Simulation summary

| Crystal | Symmetry | System | Theory | Formation energy [eV] |
|---|---|---|---|---|
| triclinic Li₃MgTaO₅ | P-1, triclinic | neutral tantalum vacancy, tantalum chemical potential at its upper limit | r2SCAN | 15.66 |